Calculated properties

amorphous InGaZnO4 of low density (5.53 g/cm³), Ga atom (bonded to 4 O at 1.83 to 1.90 Å), defect-free, quenched sample 6; LAK on r2SCAN geometries (remark: such values missed their lab check; a learned potential made the glass; the sign means little, as η is near 1); ⁷¹Ga C_Q: -17.6 MHz